Compound & Symmetry & Theory & Result \\
\hline
intermetallic BaSrPt4Sn2 & P-6m2 & r2SCAN meta-GGA & imaginary part of the interband dielectric function at 3 eV 5.5; imaginary part of the interband dielectric function at 5 eV 5.8 \\
intermetallic Pt2AuZn7 & P3m1 & r2SCAN meta-GGA & imaginary part of the interband dielectric function at 0.5 eV 127; imaginary part of the interband dielectric function at 0.75 eV 82; imaginary part of the interband dielectric function at 1 eV 41; imaginary part of the interband dielectric function at 1.25 eV 30; imaginary part of the interband dielectric function at 1.5 eV 20; imaginary part of the interband dielectric function at 2 eV 8.1 \\
intermetallic SrRh2IrGa4 & R-3m & r2SCAN meta-GGA & imaginary part of the interband dielectric function at 0.5 eV 26; imaginary part of the interband dielectric function at 0.75 eV 36; imaginary part of the interband dielectric function at 1 eV 25; imaginary part of the interband dielectric function at 1.25 eV 19; imaginary part of the interband dielectric function at 1.5 eV 15; imaginary part of the interband dielectric function at 2 eV 18 \\
magnesium hafnium carbide MgHf2C & R-3m & r2SCAN meta-GGA & imaginary part of the interband dielectric function at 3 eV 9.3; imaginary part of the interband dielectric function at 5 eV 5.5 \\
intermetallic TaNi2Pt & Cmcm & r2SCAN meta-GGA & imaginary part of the interband dielectric function at 3 eV 26; imaginary part of the interband dielectric function at 5 eV 8.8 \\
Pt7SnP2 & I4/mmm & r2SCAN meta-GGA & imaginary part of the interband dielectric function at 0.5 eV 52; imaginary part of the interband dielectric function at 0.75 eV 35; imaginary part of the interband dielectric function at 1 eV 48; imaginary part of the interband dielectric function at 1.25 eV 50; imaginary part of the interband dielectric function at 1.5 eV 35; imaginary part of the interband dielectric function at 2 eV 21 \\
Ba2Au4In3Sn & P-4m2 & r2SCAN meta-GGA & imaginary part of the interband dielectric function at 0.5 eV 68; imaginary part of the interband dielectric function at 0.75 eV 50; imaginary part of the interband dielectric function at 1 eV 33; imaginary part of the interband dielectric function at 1.25 eV 27; imaginary part of the interband dielectric function at 1.5 eV 28; imaginary part of the interband dielectric function at 2 eV 15 \\
calcium palladium germanide Ca2Pd3Ge & R-3m & r2SCAN meta-GGA & imaginary part of the interband dielectric function at 3 eV 7.0; imaginary part of the interband dielectric function at 5 eV 6.0 \\
ZnIn5 & C2/m & r2SCAN meta-GGA & imaginary part of the interband dielectric function at 3 eV 3.8; imaginary part of the interband dielectric function at 5 eV 0.81 \\
intermetallic LiNdSn & P6_3mc & r2SCAN meta-GGA & imaginary part of the interband dielectric function at 0.5 eV 15; imaginary part of the interband dielectric function at 0.75 eV 19; imaginary part of the interband dielectric function at 1 eV 18; imaginary part of the interband dielectric function at 1.25 eV 18; imaginary part of the interband dielectric function at 1.5 eV 18; imaginary part of the interband dielectric function at 2 eV 18 \\
calcium copper gallium silicide CaCu2GaSi & Imm2 & r2SCAN meta-GGA & imaginary part of the interband dielectric function at 3 eV 12; imaginary part of the interband dielectric function at 5 eV 6.6 \\
intermetallic ZrMo & Imma & r2SCAN meta-GGA & imaginary part of the interband dielectric function at 3 eV 22; imaginary part of the interband dielectric function at 5 eV 12 \\
intermetallic YNiAl4 & Cmcm & r2SCAN meta-GGA & imaginary part of the interband dielectric function at 0.5 eV 56; imaginary part of the interband dielectric function at 0.75 eV 46; imaginary part of the interband dielectric function at 1 eV 33; imaginary part of the interband dielectric function at 1.25 eV 31; imaginary part of the interband dielectric function at 1.5 eV 29; imaginary part of the interband dielectric function at 2 eV 23 \\
intermetallic Fe5NiRh2 & I4/mmm & r2SCAN meta-GGA & imaginary part of the interband dielectric function at 3 eV 20; imaginary part of the interband dielectric function at 5 eV 6.3 \\
MnPd5In4 & P4/mmm & r2SCAN meta-GGA & imaginary part of the interband dielectric function at 0.5 eV 59; imaginary part of the interband dielectric function at 0.75 eV 25; imaginary part of the interband dielectric function at 1 eV 17; imaginary part of the interband dielectric function at 1.25 eV 9.1; imaginary part of the interband dielectric function at 1.5 eV 7.4; imaginary part of the interband dielectric function at 2 eV 6.7 \\
Hf3RuAl3Si2 & P-62m & r2SCAN meta-GGA & imaginary part of the interband dielectric function at 0.5 eV 51; imaginary part of the interband dielectric function at 0.75 eV 35; imaginary part of the interband dielectric function at 1 eV 34; imaginary part of the interband dielectric function at 1.25 eV 26; imaginary part of the interband dielectric function at 1.5 eV 19; imaginary part of the interband dielectric function at 2 eV 26 \\